Simulation summary

near-interface Si dangling bond with three Si neighbours in HfO2/SiO2/Si(001), 0.4 Å into the Si from interface 1, the upper (001) face of Si against SiO2, total charge +1, reaction: Si-H + H in a bond of the channel → bare Si + H2 by HISS (remark: one path at one site in one model; the same calculation in HSE06 missed its lab check) → forward energy barrier 1.00 eV, back-reaction barrier, E_b,rev 0.51 eV, energy of the final state relative to the initial state 0.49 eV
near-interface C dangling bond with three Si back-bonds at SiO2 on both polar faces of 4H-SiC, in model 4, 0.8 Å into the 4H-SiC from interface 2, the C face, (000-1), of 4H-SiC against SiO2, total charge 0, reaction: C• + H2 → C-H + H by HISS (remark: one path at one site in one model; the same calculation in HSE06 missed its lab check) → forward energy barrier 0.19 eV
near-interface dangling-bond defect on a Si atom bonded to three O atoms, in SiO2 on (001) silicon (model 4), 3.3 Å into the amorphous SiO2 from interface 1, total charge 0, reaction: Si• + H2 → Si-H + H by RPBE (remark: one path at one site in one model; the same calculation in HSE06 missed its lab check) → forward energy barrier 0.62 eV
a regular Si-N bond near the interface of Si3N4 on the polar faces of GaN, 1.1 Å into the amorphous Si3N4 from interface 2, the N face, (000-1), of GaN against Si3N4, total charge 0, reaction: Si-N + HF → Si-F + H-N by HSE (remark: one path at one site in one model; the bonds that change differ from those named; may include a change elsewhere in the stack; not checked against measurements) → forward energy barrier 2.87 eV, back-reaction barrier, E_b,rev 3.24 eV, energy of the final state relative to the initial state -0.38 eV
Si dangling bond back-bonded to two O atoms and one Si atom near the SiO2/Si0.75Ge0.25(110) interface (Si0.75Ge0.25 strained to Si), 1.4 Å into the amorphous SiO2 from interface 1, total charge +1, reaction: Si-H + H in a bond of the channel → bare Si + H2 by r²SCAN (remark: one path at one site in one model; the same calculation in HSE06 missed its lab check) → forward energy barrier 1.38 eV, back-reaction barrier, E_b,rev 1.14 eV, energy of the final state relative to the initial state 0.24 eV
an O vacancy near the interface of Al2O3 on As-terminated In0.5Ga0.5As(001), 1.8 Å into the amorphous Al2O3 from interface 1, the upper As-terminated (001) face of In0.5Ga0.5As against Al2O3, total charge +1, reaction: H in the O vacancy → the vacancy + H on a nearby anion by HSE (remark: one path at one site in one model; an end point may not be fully relaxed; may include a change elsewhere in the stack; more than one step, with one saddle converged; not checked against measurements) → forward energy barrier 1.28 eV
a Ga dangling bond (backed by three N) near the interface of SiO2 on the polar faces of Al0.25Ga0.75N, 0.6 Å into the Al0.25Ga0.75N from interface 1, the metal face, (0001), of Al0.25Ga0.75N against SiO2, total charge 0, reaction: among the atoms of Ga• + HF, a step that breaks O-H and forms O-H by HISS (remark: one path at one site in one model; a more direct path may be much lower; the reactants have a lower arrangement; not checked against measurements) → forward energy barrier 1.35 eV
an O vacancy near the interface of amorphous SiO2 on amorphous InGaZnO4 (model 2), 1.8 Å into the amorphous SiO2 from interface 2, total charge 0, reaction: the O vacancy + H2 → 2 H on its cations by r2SCAN+rVV10 (remark: one path at one site in one model; not checked against measurements) → forward energy barrier 1.68 eV, back-reaction barrier, E_b,rev 1.94 eV, energy of the final state relative to the initial state -0.26 eV
missing O atom near the interface of amorphous HfO2 with amorphous InGa3Zn2O8, 2.6 Å into the amorphous InGa3Zn2O8 from interface 2, total charge +2, reaction: H in the O vacancy + H on a nearby anion → the vacancy + H2 by r²SCAN (remark: one path at one site in one model; the reactants have a lower arrangement; not checked against measurements) → forward energy barrier 0.50 eV, energy of the final state relative to the initial state 0.28 eV
three-coordinated Ge defect (2 × Ge, 1 × O neighbors) near the interface of Ge(001) with GeO2, 0.9 Å into the Ge from interface 1, total charge 0, reaction: Ge• + H2 → Ge-H + H by RPBE (remark: one path at one site in one model; the released atom ends up bonded, not free; not checked against measurements) → forward energy barrier 1.46 eV
ordinary near-interfacial Si–Si bond in a SiO2-on-Si0.5Ge0.5(001) stack (Si0.5Ge0.5 strained to a_∥ = a_Si), 1.6 Å into the Si0.5Ge0.5 from interface 1, total charge 0, reaction: among the atoms of Si-Si + H2O, a step that breaks Si-Si and O-H and forms Si-O, Si-H and Si-O by RPBE (remark: one path at one site in one model; a more direct path may be much lower; not checked against measurements) → forward energy barrier 2.32 eV, back-reaction barrier, E_b,rev 1.88 eV
regular network Ga-O bond near the interface of a-InGaZnO4 with an a-Al2O3 overlayer, 2.3 Å into the amorphous InGaZnO4 from interface 1, total charge 0, reaction: among the atoms of Ga-O + H2, a step that breaks Ga-O, In-O, In-O, In-O, Zn-O, Zn-O, Zn-O, O-Al and H-H and forms In-O, In-O, Zn-O, Zn-H, Zn-O, O-H and O-Al by RPBE (remark: one path at one site in one model; a more direct path may be much lower; may include a change elsewhere in the stack; not checked against measurements) → forward energy barrier 1.07 eV, back-reaction barrier, E_b,rev 0.15 eV